r²SCAN+D3(BJ) run on 1T-niobium ditelluride, under uniaxial strain of -1.5% in the [11̄00] direction finished: mean lateral strain ε_lat = 0.400 %
r²SCAN+D3(BJ) run on gamma-indium monoselenide, under uniaxial strain of -1.5% in the [11̄00] direction finished: mean lateral strain ε_lat = 0.422 %
HSE06 hybrid DFT run on Ga4Al3PAs6 (space group R3m), -3% uniaxial strain along [0001] finished: mean lateral strain ε_lat = 0.599 %
HSE06 hybrid DFT run on Cd₅SSeTe₃ (space group R3m, no. 160), under uniaxial strain of -1.6% in the [0001] direction finished: mean lateral strain ε_lat = 0.475 %